Calculated properties

According to r2SCAN molecular dynamics, the recoil ejection of SiBr from the surface of β-Si3N4(0001) with 6.0 NH2 and 6.0 NH per nm², then modified (NH2 replaced by Br: 0.7 per nm²) (64.16 eV center-of-mass recoil of SiBr along the outward normal, with its Si atom 2.30 Å below the highest atom and 3 Si-N bonds to the substrate, cell area 1.50 nm², T = 0 K, one trajectory) has an angle of its flight from the normal (as the Si comes clear) of 44 degrees, a kinetic energy of its lateral motion (as the Si comes clear) of 0.84 eV, a kinetic energy of the slab (as the Si comes clear) of 2.52 eV and a largest displacement in the slab (as the Si comes clear) of 2.06 Å.

At the r2SCAN level, P interface diffusion at the Cu(111) ∥ β-Si3N4(0001) CSL interface (9:1 lattice match, 0° rotation, strains of -0.3% and -0.3% in Si3N4) (remark: this method missed its lab check; an idealized interface; may depend on the cell's width) shows an activation energy in the easiest direction minus the bulk's of 0.10 eV and an activation energy in the easiest direction minus the bulk's, plus the segregation energy of -0.43 eV.

According to r2SCAN+rVV10, a C atom (in C2H6N; bonded to 3 H and N; one of 2 alike) of the adsorbed product of the step Hf(NMe2)3* → Hf(NMe2)2* + NMe2* (earlier: Hf(NMe2)4 dissociates at its bond to NMe2) on clean Ge(100)-p(2×2) with buckled dimers (surface coverage 0.78 nm⁻²) (remark: the product may have lower forms) has a shortest bond length C-H of 1.09 Å, a longest bond length C-H of 1.11 Å, a bond length C-N of 1.45 Å and a height above the adsorbate-free surface's top heavy atom of 1.5 Å.

At the HISS + transition-state theory with a kT/h prefactor level, a Si dangling bond (backed by three N) near the interface of Si3N4 on the polar faces of Al0.25Ga0.75N (5.1 Å into the amorphous Si3N4 from interface 2, the N face, (000-1), of Al0.25Ga0.75N against Si3N4, total charge 0, reaction: among the atoms of Si-H + NH3, a step that breaks Si-H, Si-H and N-H and forms Si-H, Si-H and H-N) (remark: one path at one site in one model; a more direct path may be much lower; not checked against measurements) shows a log10 of the zero-point-corrected forward rate per second (at 125 °C) of -8.9, a log10 of the zero-point-corrected forward rate per second (at 400 °C) of 0.3, a log10 of the zero-point-corrected reverse rate per second (at 125 °C) of -8.9 and a log10 of the zero-point-corrected reverse rate per second (at 400 °C) of 0.3.

At the rev-vdW-DF2 level, the band of the rock of CH3 bonded to N (the highest in wavenumber of 3 such; one mode per cell) at the reacting site after the step SiMe3(NMe2) → SiMe3* + NMe2* on W(110), with half a layer of O in threefold hollows (2×1) (1.1 nm² cell) (remark: such values missed their lab check in r2SCAN+rVV10; the product may have lower forms) shows a harmonic wavenumber of 1167 cm-1.

According to G0W0@ωB97X-D3(BJ)//ωB97X-D3(BJ), gaseous VF (name: vanadium monofluoride) (remark: not checked against measurements) has a binding energy of occupied level 7 (counted from the highest, with levels of like energy grouped) of 34.3 eV.

At the level of a mean-field microkinetic model on rev-vdW-DF2 (worse than guessing on published processes), thermal ALD of Mo on Mo(111) from Mo(C6H6)2, then O3 (doses: 10 Pa for 2 s then 100 Pa for 10 s, with 5 s purges) (remark: this model missed its lab check; the growth of metal is probably false, as such processes give oxides; the model has no sink for the precursor's carbon, so any that stays limits growth; saturation is unsure, as dense layers rebuild the surface; by-products leave only because the model's crowding weakens their binding; self-limited growth) shows a net Mo growth per cycle (300 °C) of 1.6 atoms/nm² and a net Mo growth per cycle (400 °C) of 1.7 atoms/nm².

At the PBE0-D3(BJ)/SMD//B3LYP-D4 level, the aqueous-phase hydrolysis of the Si-O linkage by water in the SiF3-OSi(OH)3 cluster representing SiO2 (4 additional explicit water molecules, pure water, associative mechanism) (remark: this method missed its lab check; the change with temperature is unreliable) shows a log10 of the Eyring rate per bond in s⁻¹ (80 °C, in pure water) of 5.6 and a log10 of the Eyring rate per bond in s⁻¹ (160 °C, in pure water) of 5.1.

According to r2SCAN ΔSCF on r2SCAN+rVV10 geometries, a surface Ga atom (bonded to 3 As, and to N of the adsorbate; 0.2 Å below the adsorbate-free surface's top heavy atom) beside intact adsorbed SiH(NMe2)3 on pristine GaAs(110) (surface coverage 0.74 nm⁻²) (remark: its lab check passed, but had no case like this) has a core-level Ga 2p3/2 binding-energy shift (relative to the substrate's own line) of 0.08 eV, an initial-state part of the Ga 2p3/2 shift (relative to the substrate's own line) of -0.19 eV and a final-state (screening) part of the Ga 2p3/2 shift (relative to the substrate's own line) of 0.27 eV.

At the DD-r2SCAN level, the Ca–vacancy complex (Ca_Ga–V_Ga) in wurtzite gallium(III) nitride in No. 186 (μ_tot(q = -1) = 1 μB, μ_tot(q = -2) = 2 μB, q = -1 in a metastable atomic configuration) (remark: may be a broken-symmetry spin state; one charge is never the lowest (negative U); the pair isn't bound at some charges) shows a mass-weighted displacement ΔQ between the charge states (-1/-2) of 2.30 amu^½ Å and a largest displacement of an atom between the charge states (-1/-2) of 0.25 Å.

At the HSE06 level, a N atom occupying an O lattice site in theta-aluminum oxide (O site surrounded by 3 Al atoms averaging 1.83 Å away, m_tot(q = +3) = 0 μB, m_tot(q = +2) = 1 μB) (remark: it has rearranged away from the named sites; the same atoms are lower as another defect; a lower electronic state was found; the carrier changes its orbital on the way; one vibration describes it poorly; such barriers missed their lab check, and real ones can be far lower) shows a classical capture barrier from the configuration-coordinate curves (hole capture at charge +2) of 0.82 eV.

According to HSE06, the N–Ti complex (N_O–Ti_Mg) in periclase (magnesia) (charge 0, spin 1/2, about C4v symmetry, nucleus: O with 6 Mg at 2.09 to 2.10 Å, 4.71 Å from the atom with the most spin, mean of 8 alike) has an isotropic ¹⁷O hyperfine coupling a of -0.46 MHz, an axial ¹⁷O hyperfine coupling b (A∥ = a + 2b) of -0.16 MHz, a quadrupole coupling eQVzz/h of ¹⁷O of 0.05 MHz and a net spin on the atom (in its Voronoi cell) of 0.001 electrons.

At the PBEsol + Kubo-Greenwood level, randomly placed interstitial F atoms in scandium trialuminide in No. 221 (defect-to-lattice-site ratio 12.0:100, frozen ions, orientationally averaged) (remark: not checked against measurements; the interstitials may not be on their most stable site; not fully relaxed) shows a residual resistivity of 120 μΩ cm and a residual resistivity per defect concentration of 10 μΩ cm per % of sites.

At the r2SCAN+rVV10 on rescaled rev-vdW-DF2 geometries level, Sc_Pt in the outermost atomic layer of Pt(111) (remark: the same calculation in rev-vdW-DF2 missed its lab check on pure metals) shows a substitution energy (Sc taken from solid Sc, Pt returned to solid Pt) of -4.17 eV and a segregation energy (from the like site 4.6 Å deep, negative if this site is favored) of 0.38 eV.

At the ωB97X-D3(BJ) level, gaseous Mo(SiBrCl2)Br3 shows a dipole moment of 2.08 D.

According to ωB97M-V//ωB97X-D3(BJ), the protonolysis reaction MoBr4(g) + N2H4(g) → Mo(NH2NH)Br3(g) + HBr(g) has a Eckart tunneling factor at the highest transition state (100 °C) of 1, a Eckart tunneling factor at the highest transition state (200 °C) of 1, a Eckart tunneling factor at the highest transition state (300 °C) of 1 and a Eckart tunneling factor at the highest transition state (400 °C) of 1.

According to PBEsol ΔSCF on r2SCAN geometries, the Hf–S complex (Hf_Si–S_O) in alpha-quartz silicon dioxide (charge 0, atom: Hf with 3 O at 1.92 Å and 1 S at 2.37 Å, part of the defect) (remark: such values missed their lab check, which had only other elements; the frozen core may make Hf's shifts 10 to 20% too large) has a core-level Hf 4f binding-energy shift (relative to Hf on Si's site at charge 0) of -0.18 eV.

At the HSE06-D3//r2SCAN+rVV10 level, RuO4 adsorbed on hydroxylated β-Ga2O3(010), with 5.8 terminal OH and 5.8 bridging OH per nm² (coverage 0.73 per nm², intact) (remark: not checked against measurements) shows an adsorption energy (negative if bound) of -0.63 eV.

At the r2SCAN+rVV10 level, a shorted capacitor of polar (Pca21) Hf0.5Zr0.5O2 (001) between N-ended TiN(111) electrodes (10 cation planes thick, ordered alloy, rock-salt TiN strained to fit the film, abrupt single-domain model, polarization counted from cubic fluorite) (remark: not checked against measurements; an electrode reconstructed) shows an out-of-plane polarization in the film's middle as a share of the bulk's of 122 %.

According to HSE06, B on the N site in boron nitride in No. 216 (M_tot = 2 μ_B at q = 0, M_tot = 1 μ_B at q = -1) (remark: the spin is unsure) has a transition level above valence band (0/-1) of 2.54 eV and a transition level below conduction band (0/-1) of 3.25 eV.

At the optB88-vdW on rev-vdW-DF2 geometries level, an ordered monolayer of the amine C10H6F17N (R-NH2 → RNH2*, R = 1H,1H,2H,2H-perfluorodecyl) on bare Ir(111) (2.62 molecules per nm², 1 per cell) (remark: this kind of calculation missed its lab check; such changes were mostly too negative; noisy by about 0.05 eV) shows a change in work function on coating of -1.30 eV.

According to r2SCAN, a Ga atom (bonded to 4 O; 2.57 Å from the defect) at interstitial H (charge -1; as H on metal; nearest metals In at 1.9 Å, In at 2.1 Å, Ga at 2.3 Å, Ga at 2.6 Å and In at 2.8 Å) in amorphous In-Ga-Zn oxide (In:Ga:Zn = 10:1:1) (remark: such values missed their lab check; a learned potential made the glass; usually not the lowest form at this charge) has a quadrupole coupling C_Q of ⁷¹Ga of 17.0 MHz and a field-gradient asymmetry η of 0.50.

According to binary-encounter-Bethe (BEB) theory on Hartree-Fock orbitals with an ωB97M-V threshold, gaseous SbMe2(OiPr) (name: isopropoxodimethylantimony) (remark: not checked against measurements) has a total electron-impact ionization cross section at 70 eV of 19.5 Å², a total electron-impact ionization cross section at 100 eV of 18.9 Å², a total electron-impact ionization cross section at 200 eV of 14.9 Å², a total electron-impact ionization cross section at 500 eV of 8.70 Å² and a total electron-impact ionization cross section at 1000 eV of 5.25 Å².

According to LAK on r2SCAN geometries, a Zn atom (bonded to 4 O; to 5 O without the defect; 2.99 Å from the defect) at interstitial H (charge +1; as a hydroxyl; nearest metals Zn at 2.4 Å, In at 2.5 Å, Zn at 2.5 Å, In at 2.6 Å and Zn at 3.0 Å) in amorphous InZnO_x (In/Zn = 1/3) (remark: such values missed their lab check; a learned potential made the glass) has a quadrupole coupling C_Q of ⁶⁷Zn of 23.5 MHz.

At the RPBE//rev-vdW-DF2 level, atomic H adsorbed on Ru(10-15) precovered with 3.0 tmm per nm² (1.35 nm² cell, tmm: trimethylenemethane) (remark: the same calculation in rev-vdW-DF2 missed its lab check on clean surfaces; the search may have missed a lower arrangement of the layer) shows a formation energy (against H2(g)) of -0.30 eV and a change in adsorption energy from the clean surface (positive if weaker) of 0.23 eV.

At the HSE06 level, the Ga–vacancy complex (Ga_Al–V_N) in wurtzite aluminum nitride (M_tot = 0 μ_B at q = +3, M_tot = 1 μ_B at q = +2) (remark: such barriers missed their lab check, and real ones can be far lower) shows a classical capture barrier from the configuration-coordinate curves (hole capture at charge +2) of 0.02 eV and a Marcus capture barrier (hole capture at charge +2) of 0.02 eV.

At the rev-vdW-DF2 level, the reaction CH3CH(CH3)NCHCH* → CH3CH(CH3)N* + C2H2* on Al-terminated Ni2Al3(10-11) shows a C-N distance in the transition state (breaking bond) of 2.00 Å, a magnitude of the transition state's imaginary frequency (rigid slab) of 288 cm-1, a net Bader charge on the adsorbate in the transition state of -3.19 e and a zero-point correction to the forward barrier of -0.13 eV.

At the PW6B95-D3(BJ)//ωB97X-D3(BJ) level, the gas-phase abstraction SiH(N(CH3)2)3 + CH3 → Si(N(CH3)2)3 + CH4 (remark: the same calculation in ωB97M-V missed its lab check on activation energies) shows an activation enthalpy at 298 K (from separated reactants, doublet path) of 23.8 kJ/mol.

According to BEEF-vdW on rescaled rev-vdW-DF2 geometries, one Ag_Ti substitutional defect at 4.2 Å depth under the TiN(100) surface (remark: the same calculation in rev-vdW-DF2 missed its lab check on pure metals) has a substitution energy (Ag taken from solid Ag, Ti returned to solid Ti) of 6.66 eV.

According to r2SCAN+rVV10 with HSE06 band edges, a Ta atom occupying an Al lattice site in ordered AlSb0.75As0.25 in No. 215 (atomically ordered alloy, each species in equilibrium with its pure elemental phase) (remark: not checked against measurements) has a formation energy with Fermi level in mid gap of 2.84 eV and a most stable charge with Fermi level in mid gap of 0.00 e.

At the PBEsol at r2SCAN's lattice level, a Mg atom occupying a Si lattice site in 4H-silicon carbide (4H polytype, charge state 0, C_3v symmetry) shows a mean distance from Mg to 4 C neighbours (for the defect's Mg, 96-site cell, one k-point) of 2.099 Å.

At the r2SCAN-D4/SMD//B3LYP-D4 level, the aqueous cleavage of the Si-O bond of Si(OSi(OH)3)F2-OSi(OH)3 (a cluster model of SiO2) by water (helped by H3PO4) (associative pathway, 3 additional explicit waters, etchant concentration 1 mol/L) (remark: this method missed its lab check) shows a Gibbs energy barrier at 25 °C (largest rise from the reactants or any minimum reached first) of 50.8 kJ/mol and a log10 of the Eyring rate per bond in s⁻¹ (25 °C, 1 mol/L of etchant) of 3.9.